Simulation summary

PBE0-D3(BJ)//ωB97X-D3(BJ) run on dissociative electron ionization of gaseous Zn(allyl) to Zn⁺, an allyl radical and 2 electrons (remark: not checked against measurements) finished: thermodynamic energy threshold E_thr at 0 K = 9.40 eV
ωB97M-V/SMD//B3LYP-D4 run on water-induced Ge–Cl scission in Ge(OH)₃-Cl under aqueous conditions, competing associative path, not the lowest found, 3 extra explicit waters, pure water (remark: this method missed its lab check) finished: Gibbs free energy barrier at 25 °C (largest rise from the reactants or any preceding minimum) = 28.6 kJ/mol
HSE06 run on Cu on In's site in free-standing monolayer InSe (remark: such values missed their lab check) finished: acceptor ionization energy (-1/0) = 1.73 eV, acceptor level (-1/0) below Ec = 0.54 eV, (0/-1) charge transition level relative to the vacuum level = -4.70 eV, double acceptor level (-2/-1) above Ev = 2.40 eV, double acceptor level (-2/-1) below Ec = -0.13 eV, (-1/-2) charge transition level relative to the vacuum level = -4.04 eV
r²SCAN+rVV10//rev-vdW-DF2 run on reaction Ru(Me-amd)(CO)2* → Ru(CO)2* + Me-amd* on Ru/Si-terminated CsCl-type RuSi(110), Me-amd: N,N'-dimethylacetamidinate (remark: this method puts whole depositions too far uphill) finished: reaction energy for separately adsorbed reactants and products = 0.13 eV
rev-vdW-DF2 run on CCN* on Rh(111) (remark: this method missed its lab check) finished: ΔEf (vs. CH₄(g), NH₃(g), H₂(g)) = 3.70 eV
LC-ωPBE-D3(BJ)/SMD//B3LYP-D4 run on the aqueous oxidation of the Si-Si bond of SiH(SiH3)2-SiH3 (a cluster model of silicon) by H2O2, 3 further explicit waters, etchant at 1 mol/L, multistep oxidation (remark: this method missed its lab check) finished: Gibbs free energy of the reactant complex relative to the separated reactants at 25 °C = 29.6 kJ/mol, G(intermediate) − G(separated reactants) with the bond still intact at 25 °C = 104.6 kJ/mol, ΔG(TS2) vs. separated reactants (Si–O formation, Si–Si and O–O scission, H transfer, 25 °C) = 152.5 kJ/mol, G(product complex) − G(separated reactants) at 25 °C = -439.9 kJ/mol
r²SCAN+rVV10 run on hydroxylated α-Al₂O₃ substrate, (0001) face, bridging OH site density 15.3 nm⁻², reaction O-H* + B2H6 → O-B2H5* + H2 (first ligand exchange), slab model with a 1.37 nm² lateral cell (remark: not checked against measurements; other bonds change too) finished: reaction energy ΔE, separated reactants → separated products = 1.00 eV, product-complex energy relative to the separated reactants (products adsorbed, not yet desorbed) = 0.88 eV, energy of desorption of the gaseous product = 0.12 eV
LDA run on stack of two antiparallel SnS₂ monolayers slipping from the AbC AcB to the AbC BaC stacking sequence, -2% in-plane biaxial strain, sites labeled bottom to top, uppercase for anions and lowercase for cations (remark: not checked against measurements) finished: formation energy of a shear domain wall within the FK model = 0.825 eV/nm, EDW (tensile wall, FK model) = 1.364 eV/nm, tensile soliton width (Frenkel-Kontorova model) = 5.86 nm
ωB97M-V/SMD//B3LYP-D4 run on first transition state in the aqueous cleavage of the Ga-As bond of GaCl2(H2O)-AsH2 (a cluster model of GaAs) by acid hydrolysis with H3O⁺, 3 further explicit waters, etchant at 1 mol/L, hydrolysis; at this point: H transfer finished: Wiberg bond index of the Ga–As bond to the leaving group = 0.83, intrinsic atomic orbital (IAO) charge on the Ga center = 0.83 e, IAO charge on the leaving As = 0.18 e
HSE06 run on c-Si, Al–Au complex (Al_Si–Au_Si), spin-polarized, total moment 2 μB at charge state 0 and 1 μB at charge state -1 (remark: the spin is unsure; such energies were too low in their lab check) finished: vertical emission energy for radiative electron capture at charge state 0 = 0.42 eV, E_opt (vertical), electron photoionization to the conduction band from charge -1 = 0.70 eV, vertical transition energy for radiative hole capture, initial charge state -1 = 0.44 eV, optical ionization energy (vertical) for hole detrapping from charge 0 = 0.72 eV
GGA-PBEsol run on Ag_4 supported on non-terminated Ge(100) with a p(2×2) buckled-dimer structure, lowest-energy geometry found, no chemical reaction with the support (remark: the same calculation in r2SCAN+rVV10 missed its lab check; may include a change of the surface itself; an atom lies within the surface) finished: single-atom removal energy, referenced to an isolated adatom on the surface = 0.87 eV
transition-state theory on optB88-vdW//r²SCAN+rVV10 (no better than guessing on published processes) run on bare Cu(111) against SiOCH (modelled by methylated amorphous SiO₂ with 2.8 Si-CH₃ and 1.4 OH per nm²), initial uptake of bis(ethylcyclopentadienyl)ruthenium after the inhibitor tris(dimethylamino)(methyl)silane (100 Pa; a full layer wherever it stays), precursor pressure of 10 Pa (remark: r2SCAN+rVV10 missed its lab check on sticking probabilities; first steps on ideal surfaces, not a film's selectivity; one patch of a glass that a learned potential made; the limits are for a further step that takes 1 s or no time; the slab may have a lower form; this approach missed its lab check on selectivity; uptake on Cu(111) may be too high) finished: lower limit of the common logarithm of the Cu(111)-to-SiOCH uptake-rate ratio at 150 °C = 19.7, lower limit of the common logarithm of the Cu(111)-to-SiOCH uptake-rate ratio at 250 °C = 15.0, lower limit of the common logarithm of the Cu(111)-to-SiOCH uptake-rate ratio at 350 °C = 11.9, upper limit of log10(R_Cu(111)/R_SiOCH) for uptake at 150 °C = 24.7, upper limit of log10(R_Cu(111)/R_SiOCH) for uptake at 250 °C = 18.4, upper limit of log10(R_Cu(111)/R_SiOCH) for uptake at 350 °C = 14.7
r²SCAN+rVV10 run on Mo adatom on W(110) (remark: this method missed its lab check on barriers) finished: Ea for hopping along the fast-diffusion direction = 0.815 eV
r²SCAN-D4//ωB97X-D3(BJ) run on gaseous Sn(NH2)2, name: diamidotin (remark: not checked against measurements) finished: VIE = 8.51 eV, AIE = 8.31 eV, adiabatic electron affinity = 0.19 eV, VDE (anion) = 0.63 eV
PBE0-D3(BJ)/SMD//B3LYP-D4 run on Si-O bond breaking by NH₂O⁻(aq) in SiO₂ modeled as a SiF₃-OSiH₃ cluster, 3 additional explicit water molecules, 1 M etchant, associative mechanism (remark: this method missed its lab check) finished: TS4 Gibbs free energy w.r.t. reactants at infinite separation (Si–O bond making, 25 °C) = -37.0 kJ/mol, ΔG for forming the fourth intermediate, an adduct, from the isolated reactants at 25 °C = -65.8 kJ/mol, Gibbs energy of the fifth transition state relative to the separated reactants (Si-O breaks and H transfer, 25 °C) = -21.9 kJ/mol, G(product complex) − G(separated reactants) at 25 °C = -59.8 kJ/mol
optB88-vdW//rev-vdW-DF2 run on the reaction MoBr4* → MoBr3* + Br* on Mo(110) precovered with 8.0 N per nm², 1.12 nm² cell (remark: this method puts whole depositions too far uphill; the layer rearranges into a higher form than its reference, and a lower one may exist; an adsorbed state may be short-lived; it may split as it lands) finished: reaction energy for separately adsorbed reactants and products = -0.22 eV
RPBE run on unsaturated Si bond (backing atoms Ge, Ge, Si) in the vicinity of the boundary between HfO₂/SiO₂ and Si₀.₇₅Ge₀.₂₅(001) constrained to the Si in-plane lattice parameter, 0.6 Å into the Si0.75Ge0.25 from interface 4, the lower (001) face of Si0.75Ge0.25 against SiO2, total charge 0, reaction: Si• + HF → Si-F + H (remark: one path at one site in one model; a route with other bond changes is lower; the released atom ends up bonded, not free; not checked against measurements) finished: barrier for the forward reaction = 1.49 eV, reverse barrier = 1.54 eV
r²SCAN+SOC run on B2 ZrRu (No. 221), r2SCAN-relaxed structure finished: ⟨vF⟩ = 8.10 ×10⁵ m/s
ωB97X-D3(BJ) run on gaseous TiH(NHMe)3⁻, doublet, anion of: hydridotris(methylamido)titanium finished: Ti(center)–H(ligand) distance = 1.841 Å, distance from the Ti centre to the nearest ligand N atom = 1.974 Å, longest center-to-ligand Ti–N distance = 1.989 Å, minimum bond angle θ(H–Ti–N) = 108 °, θ_max(H–Ti–N) = 112 °, narrowest N–Ti–N angle = 107 °
r²SCAN+rVV10 run on bare (0001) face of ruthenium, bis(ethylcyclopentadienyl)ruthenium adsorbed on a full inhibitor layer of 2,2,6,6-tetramethyl-3,5-heptanedione (enol) (bound by Hthd → C11H19O2* + ½ H2; 1.9 per nm²), less one molecule per cell,, 1.57 nm² of surface per supercell (remark: the inhibitors move aside, over an unknown barrier) finished: shortest adsorbate–surface H–Ru distance (H of the adsorbate, Ru of the surface) = 1.81 Å, closest Ru···Ru contact between the adsorbed molecule and the surface = 2.50 Å, precursor Ru height relative to the top of the undisturbed layer (highest heavy atom) = -2.8 Å, net Bader charge on the adsorbed molecule = -0.18 e
r²SCAN+rVV10 run on polar orthorhombic (Pca21) Hf0.5Zr0.5O2 with Ce on 6.25% of the cation sites, stress-free, one quasi-random Hf15Zr15Ce2O64 cell, single domain, axis 1 the long one and 3 along the polarization as counted from fluorite finished: e33^clamped-ion = 0.64 C/m2, internal-strain contribution to the piezoelectric constant e33 = -2.25 C/m2, frozen-ion elastic constant C33 = 430 GPa
r²SCAN+rVV10 run on bare (111) face of copper, reaction [C2H5S]* + Ru(EtCp)2 → EtCp* + [C2H5S]Ru(EtCp) (Ru(EtCp)2 = bis(ethylcyclopentadienyl)ruthenium) at a full inhibitor layer of ethanethiol (bound by EtSH → C2H5S* + ½ H2; 6.1 per nm²), 1.48 nm² of surface per supercell (remark: not checked against measurements; a surface atom is drawn up, over an unknown barrier) finished: overall reaction energy, separated reactants to separated products = 4.39 eV
scalar-relativistic Hartree-Fock run on an isolated pair of neutral He and Ta atoms, lowest electronic state found, spin-unrestricted (remark: unlike r2SCAN's) finished: net number of unpaired electrons at 0.45 Å = 5, net number of unpaired electrons at 1.3 Å = 5, net number of unpaired electrons at 1.4 Å = 5, net number of unpaired electrons at 1.5 Å = 5, net number of unpaired electrons at 2 Å = 5, net number of unpaired electrons at 2.2 Å = 5
GGA-PBEsol run on interfacial Ti in Mo(110)/bcc Ta(110) matched in a coincidence cell, interfacial solute density of one atom per 0.63 nm², 9:8 surface cells in coincidence at 19.5°, tantalum layer strained by 1.1% and 1.1% (remark: the same calculation in r2SCAN missed its lab check; an idealized interface, with no sites tried inside the Ta; an atom of the conductor has entered the other material) finished: Rice-Wang strengthening energy per solute atom (positive = strengthening, negative = embrittling), solute remaining on the Ta surface = 1.46 eV
optB88-vdW//rev-vdW-DF2 run on SiI₃OC(CH₃)(CHC(CH₃)(O)) adsorbed on the Si termination of IrSi(011) (unit cell with b < a < c) (remark: the same calculation in rev-vdW-DF2 missed its lab check on binding energies; a lower, chelated state may have been missed) finished: Gibbs free energy change on adsorption (harmonic) at 200 °C and 10 Pa = -1.05 eV, Gibbs free energy change on adsorption (harmonic) at 300 °C and 10 Pa = -0.72 eV, Gibbs free energy change on adsorption (harmonic) at 400 °C and 10 Pa = -0.40 eV
r²SCAN run on Ir (No. 225), under uniaxial compression along [111], all other stress components relaxed (remark: not checked against measurements; in r2SCAN an instability sets in before the peak) finished: theoretical compressive strength at the first true-stress peak = 105.5 GPa, nominal compressive strain at the stress maximum = 14.5 %, theoretical strength as a fraction of the modulus of elasticity E = 0.157
r²SCAN-D4//ωB97X-D3(BJ) run on the gas-phase ion-pair formation e⁻ + HfCl(NH2)2 → HfCl(NH2)⁺ + NH2⁻ + e⁻ (remark: not checked against measurements) finished: thermodynamic energy threshold E_thr at 0 K = 10.73 eV
r²SCAN on HSE06 geometries run on argutite (GeO₂), missing Ge atom (v_Ge), 0 charge state, spin-1, near-Cs symmetry (remark: a lower, rearranged state exists; the state is in doubt; the ground state is unsure) finished: total net spin on germanium atoms = 0.02 electrons, total net spin on oxygen atoms = 1.98 electrons
r²SCAN run on O vacancy occupied by a single H atom in amorphous In-Ga-Zn-O (In:Ga:Zn = 3:1:1), site-averaged, EF at the CBM, relative to ½O₂ and ½H₂ (remark: a learned potential made the glass; not checked against measurements; some of its traps are shallow in r2SCAN, and may ionise in a larger cell) finished: formation energy in charge state -1 = 5.13 eV
binary-encounter-Bethe (BEB) theory on Hartree-Fock orbitals with an ωB97M-V threshold run on gaseous SiF4(NH3), name: amminetetrafluorosilicon (remark: not checked against measurements; its ionization threshold is unsure) finished: σ_ion (total, electron impact, 15 eV) = 0.0975 Å², σ_ion (total, electron impact, 20 eV) = 0.727 Å², σ_ion (total, electron impact, 30 eV) = 3.39 Å², σ_ion (total, electron impact, 50 eV) = 6.43 Å², σ_ion (total, electron impact, 70 eV) = 7.76 Å², σ_ion (total, electron impact, 100 eV) = 8.39 Å²
PBEsol ΔSCF on r²SCAN+rVV10 geometries run on SiO₂ (amorphous, 4.1 surface OH per nm²), N atom (bonded to 2 C and Zr; one of 3 alike) of intact adsorbed Zr(NMe2)4, adsorbate coverage of 0.69 per nm² (remark: not checked against measurements; one small patch, and a learned potential made the glass; the surface is metastable, as it has a lower form; at best metastable, as a reacted form is lower) finished: N 1s core-level shift relative to N bonded to 2 C and Zr in gas-phase Zr(NMe2)4 = -0.06 eV
ωB97M-V//ωB97X-D3(BJ) run on gas-phase dissociation iPr-amd⁻ → (CH3)2CHNC(CH3)NC(CH3)2⁻ + H, parent molecule: the neutral radical of the N,N'-diisopropylacetamidinato ligand (remark: not checked against measurements) finished: dissociation energy at 0 K = 3.55 eV